Simulation summary

According to PET-OMat-S (machine-learned potential), trigonal VRu₂WN₄ (P3m1, #156) (remark: without LO-TO splitting) has an ω_max(Γ) of 613 cm-1.